First-principles data

Crystal  Symmetry  System  Method  Remark  Result
a-SiO₂ (4.1 OH/nm²)  -  Cl atom (in ClOP; bonded to P) of the adsorbed product of the step O-H* + O-POCl2* → (O)2POCl* + HCl (earlier: POCl3 binds at O-H and loses Cl as HCl), adsorption density 0.69 nm⁻²  r2SCAN on r2SCAN+rVV10 geometries  one small patch, and a learned potential made the glass; the surface is metastable, as it has a lower form; the product may have lower forms  Bader effective charge of chlorine in the ground state -0.60 e; q_Bader(Cl) with the core hole (hole charge included) 0.11 e; Bader electrons gained by the adsorbate upon core-hole creation (overestimates the charge transfer) 0.20
pristine copper (111) substrate  -  Cl atom (bonded to Al; Cl-Al 2.18 Å) of intact adsorbed Al2Cl6, adsorption density 1.14 nm⁻²  r2SCAN on r2SCAN+rVV10 geometries  partly dissociated, with a bond stretched by over 18%; at best metastable, as a reacted form is lower  Bader effective charge of chlorine in the ground state -0.76 e; q_Bader(Cl) with the core hole (hole charge included) -0.07 e; Bader electrons gained by the adsorbate upon core-hole creation (overestimates the charge transfer) 0.59
pristine cobalt (0001) substrate  -  Cl atom (bonded to 3 Co of the surface) of adsorbed atomic Cl, adsorption density 1.19 nm⁻²  r2SCAN on r2SCAN+rVV10 geometries  -  Bader effective charge of chlorine in the ground state -0.54 e; q_Bader(Cl) with the core hole (hole charge included) -0.05 e; Bader electrons gained by the adsorbate upon core-hole creation (overestimates the charge transfer) 0.50
pristine rhodium (111) substrate  -  Cl atom (bonded to Si, and to Rh of the surface; one of 3 alike) of intact adsorbed SiHCl3, adsorption density 1.01 nm⁻²  r2SCAN on r2SCAN+rVV10 geometries  at best metastable, as a reacted form is lower  Bader effective charge of chlorine in the ground state -0.73 e; q_Bader(Cl) with the core hole (hole charge included) -0.10 e; Bader electrons gained by the adsorbate upon core-hole creation (overestimates the charge transfer) 0.44
Ge(100)-(2×1), with one Cl on each dimer atom  -  surface Cl atom (bonded to Hf of the adsorbate; 0.1 Å above the adsorbate-free surface's top heavy atom) beside reacted Hf(NMe2)4 (turned into C8H24ClHfN4 (with Cl from the slab, on Ge)), coverage 0.78 per nm²  r2SCAN on r2SCAN+rVV10 geometries  other products may be lower  Bader effective charge of chlorine in the ground state -0.70 e; q_Bader(Cl) with the core hole (hole charge included) -0.04 e
excess chlorine atom in a-Ta₄N  -  in one cell, at the highest saddle of the easiest endless path, with nearby atoms Ta 2.30, Ta 2.30, Ta 2.41, Ta 2.51, Ta 2.79, Ta 2.80 Å away  r2SCAN  a learned potential made the glass  Bader charge on Cl -1.07 e; estimated partial volume per Cl atom 18.8 Å3; Δr_max over all host atoms (found for Ta) 0.84 Å
baddeleyite (ZrO₂)  -  chlorine–scandium complex (Cl_O–Sc_Zr), charge 0, on the O site with 3 Zr at 2.05 to 2.16 Å, atom: Cl with 1 Sc at 2.39 Å, 4 Zr at 2.43 to 3.30 Å and 8 O at 2.67 to 3.00 Å, part of the defect  r2SCAN  -  ground-state partial charge on chlorine from Bader analysis -0.69 e
clean (010) surface of β-Ga₂O₃  -  Cl atom (in AlCl2; bonded to Al) of reacted AlCl3 (split into AlCl2 (on Ga and O) and Cl (on Ga)), adsorption density 0.73 nm⁻²  r2SCAN on r2SCAN+rVV10 geometries  the surface is metastable, as it has a lower form; other products may be lower  Bader effective charge of chlorine in the ground state -0.78 e; q_Bader(Cl) with the core hole (hole charge included) 0.05 e; Bader electrons gained by the adsorbate upon core-hole creation (overestimates the charge transfer) 0.14
clean GaAs(110) slab  -  Cl atom (in Cl5Si2; bonded to Si; one of 5 alike) of reacted Si2Cl6 (split into Cl5Si2 (on As) and Cl (on Ga)), adsorption density 0.74 nm⁻²  r2SCAN on r2SCAN+rVV10 geometries  other products may be lower  Bader effective charge of chlorine in the ground state -0.73 e; q_Bader(Cl) with the core hole (hole charge included) 0.01 e; Bader electrons gained by the adsorbate upon core-hole creation (overestimates the charge transfer) 0.29; range (max − min) of Cl 2p3/2 shifts over like atoms in the initial-state approximation 0.47 eV
bare monoclinic HfO2(-111)  -  Cl atom (bonded to 2 Hf of the surface) of reacted SiMeCl3 (split into CH3Cl2Si (on Hf and O) and Cl (on Hf)), coverage 0.76 per nm²  r2SCAN on r2SCAN+rVV10 geometries  other products may be lower  Bader effective charge of chlorine in the ground state -0.72 e; q_Bader(Cl) with the core hole (hole charge included) 0.01 e; Bader electrons gained by the adsorbate upon core-hole creation (overestimates the charge transfer) 0.23
pristine tantalum (110) substrate  -  Cl atom (bonded to 3 Ta of the surface) of the adsorbed product of the step TaCl5 → TaCl4* + Cl*, adsorption density 0.81 nm⁻²  r2SCAN on r2SCAN+rVV10 geometries  the product may have lower forms  Bader effective charge of chlorine in the ground state -0.72 e; q_Bader(Cl) with the core hole (hole charge included) -0.17 e; Bader electrons gained by the adsorbate upon core-hole creation (overestimates the charge transfer) 0.50
Si0.5Ge0.5(100), with OH on each dimer's Si and H on its Ge, on alternate sides of the row  -  Cl atom (in Cl5Si2; bonded to Si; one of 5 alike) of the adsorbed product of the step O-H* + Si2Cl6 → O-Si(SiCl3)Cl2* + HCl (SiCl3 = trichlorosilyl), coverage 0.82 per nm²  r2SCAN on r2SCAN+rVV10 geometries  one random arrangement of the alloy; the product may have lower forms  Bader effective charge of chlorine in the ground state -0.75 e; q_Bader(Cl) with the core hole (hole charge included) 0.01 e; Bader electrons gained by the adsorbate upon core-hole creation (overestimates the charge transfer) 0.12; range (max − min) of Cl 2p3/2 shifts over like atoms in the initial-state approximation 0.21 eV
non-passivated (11-20) surface of 4H-SiC  -  Cl atom (bonded to Hf, and to Si of the surface; one of 2 alike) of intact adsorbed HfCl4, adsorption density 0.93 nm⁻²  r2SCAN on r2SCAN+rVV10 geometries  -  Bader effective charge of chlorine in the ground state -0.71 e; q_Bader(Cl) with the core hole (hole charge included) -0.03 e; Bader electrons gained by the adsorbate upon core-hole creation (overestimates the charge transfer) 0.22
pristine titanium (0001) substrate  -  Cl atom (bonded to 3 Ti of the surface) of reacted SiMe3Cl (split into C3H7Si (on Ti), 2 × H (on Ti) and Cl (on Ti)), adsorption density 0.84 nm⁻²  r2SCAN on r2SCAN+rVV10 geometries  other products may be lower  Bader effective charge of chlorine in the ground state -0.80 e; q_Bader(Cl) with the core hole (hole charge included) -0.19 e; Bader electrons gained by the adsorbate upon core-hole creation (overestimates the charge transfer) 0.45
bare Si(100) in the p(2×2) buckled-dimer reconstruction  -  Cl atom (bonded to Mo, and to Si of the surface) of intact adsorbed MoO2Cl2, adsorption density 0.85 nm⁻²  r2SCAN on r2SCAN+rVV10 geometries  at best metastable, as a reacted form is lower  Bader effective charge of chlorine in the ground state -0.68 e; q_Bader(Cl) with the core hole (hole charge included) -0.06 e; Bader electrons gained by the adsorbate upon core-hole creation (overestimates the charge transfer) 0.34
WN  Pm-3m  Cl trapped at a vacancy of W, Cl next to 3 W and 7 N, host N displaced off the lattice sites  r2SCAN  -  Bader charge on Cl -0.63 e; V_Bader(Cl) 16.5 Å3